First-principles data

a free-standing (001) film of 6 cation layers cut from tetragonal (P42/nmc) Hf0.5Zr0.5O2, indexed on a 3.6 × 3.6 × 5.2 Å cell, Hf and Zr in alternate planes, at +3% biaxial strain, bare, held to its symmetry
functional: HSE06 on r²SCAN+rVV10 geometries
remark: not checked against measurements
excess energy of the equally strained parent bulk over the zero-strain bulk monoclinic polymorph (P21/c): 239.6 meV per cation